Ca3SSe2 (Immm) by PET-OMat-S (machine-learned potential) → heat of formation -2.1 eV per atom
Sn6S2SeTe3 (No. 12) by DFT-PBEsol → heat of formation -0.4 eV per atom
Fe6Co3SiGe2 (No. 12) by DFT-HSE06 → heat of formation -0.2 eV per atom
ordered Sr0.5Ca0.5RuP (No. 74) by DFT (LDA) (remark: doubtful: it includes the strain energy of another functional's geometry) → heat of formation -0.9 eV per atom
ordered GaP0.5Sb0.5 (No. 12) by RPA@r2SCAN (remark: doubtful: it includes the strain energy of another functional's geometry) → heat of formation 0.0 eV per atom
La2PtNiN (No. 123) by DFT-r2SCAN → heat of formation -1.0 eV per atom
TiW3S6Te2 (P3m1) by PET-OMat-S (machine-learned potential) (remark: doubtful: it includes the strain energy of another functional's geometry) → heat of formation -0.7 eV per atom
KNO2 (Imm2) by DFT (LDA) → heat of formation -1.2 eV per atom; vs experiment: KNO2 (rhombic): formation enthalpy -88.39 kcal/mol (298 K)